Formula; Case; Functional; Remark; D(0 K) [eV]
the gas-phase dissociation CoCp(C2Me2)(CO)⁺ → CoCp(C2Me2)⁺ + CO; C2Me2: 2-butyne; ωB97M-V//ωB97X-D3(BJ); "not checked against measurements; the double hybrid and the other functionals disagree"; 0.88
gas-phase dissociation P(NEtMe)2(OH)⁺ → P(NEtMe)(OH) + NEtMe⁺ (rearranged); -; ωB97M-V//ωB97X-D3(BJ); not checked against measurements; 1.08
the gas-phase dissociation Cu(nacnac)(N2)⁺ → Cu(N2) + nacnac⁺ (rearranged); nacnac: N,N'-dimethyl-2,4-pentanediiminato; ωB97M-V//ωB97X-D3(BJ); "not checked against measurements; a ligand is only loosely held, with no true bond"; 1.88
unimolecular decomposition of the isolated Y(NCO)₃ cation to Y(NCO)₂ + NCO⁺; -; ωB97M-V//ωB97X-D3(BJ); not checked against measurements; 6.84
gas-phase dissociation In(NMe2)⁺ → In + NMe2⁺ (rearranged); -; ωB97M-V//ωB97X-D3(BJ); not checked against measurements; 1.32
gas-phase dissociation Mg(NH2)(NHtBu)⁺ → Mg(NHtBu) + NH2⁺; -; ωB97M-V//ωB97X-D3(BJ); not checked against measurements; 7.29
gas-phase dissociation Ge(Me-amd)2⁻ (rearranged) → Ge(Me-amd) + Me-amd⁻; Me-amd: N,N'-dimethylacetamidinato; ωB97M-V//ωB97X-D3(BJ); "not checked against measurements; the ion is at best metastable"; 0.55
gas-phase dissociation Te(NHMe)(NEtMe)⁻ → Te(NHMe)⁻ + NEtMe; -; ωB97M-V//ωB97X-D3(BJ); not checked against measurements; 0.50
gas-phase dissociation Cu(acac)(py)⁺ → Cu(acac) + pyridine⁺; acac: acetylacetonato, py: pyridine; ωB97M-V//ωB97X-D3(BJ); "not checked against measurements; the double hybrid and the other functionals disagree"; 4.10
the gas-phase dissociation MnCp(CO)(PF3)⁻ → MnCp(CO)⁻ + PF3; -; ωB97M-V//ωB97X-D3(BJ); "not checked against measurements; spin-contaminated"; 1.82
gas-phase dissociation Hf(SiH3)(NMe2)3⁻ → Hf(SiH3)(NMe2)2 + NMe2⁻; -; ωB97M-V//ωB97X-D3(BJ); "not checked against measurements; the ion is at best metastable; a dipole-bound anion wouldn't show in this basis"; 3.74
the gas-phase dissociation RhCp(CO)(thf)⁺ → RhCp(CO) + THF⁺; thf: tetrahydrofuran; ωB97M-V//ωB97X-D3(BJ); "not checked against measurements; a ground state's spin is unsure"; 4.27